Calculated properties

Ga3Al4P2As5 (space group R3m), Sn substituting for As (site 1 of 5), 1 in 15 by PET-OMat-S+D3(BJ) (machine-learned potential) → substitution energy 1.52 eV
Sc6SiSe5 (space group C2/m), (010) surface, 11.5 Å film by DFT-HSE06 → calculated band-gap energy 0.00 eV